{"compound": "trigonal CsNaFe2I8", "space_group": "#147", "method": "r²SCAN+U+rVV10", "average volume per atom [Å³ per atom]": 41}
{"compound": "Hf7Sb2As2", "space_group": "Imm2", "method": "r2SCAN", "distance between the nearest hafnium and arsenic atoms [Å]": 2.68, "distance between the nearest hafnium and antimony atoms [Å]": 2.83}
{"compound": "hexagonal Zr5PdBi3", "space_group": "#193", "method": "r2SCAN", "modulus of elasticity in shear [GPa]": 52.5, "Young's modulus [GPa]": 136, "Poisson's ratio (μ)": 0.30, "density [g/cm^3]": 9.84, "incompressibility K [GPa]": 112, "universal anisotropy index A^U": 0.24}
{"compound": "orthorhombic MgAuIn2", "space_group": "#63", "method": "r2SCAN", "absolute value of eQV_zz/h at the indium nucleus [MHz]": 44.3, "position of the highest-frequency peak in the indium NQR spectrum [MHz]": 7.38}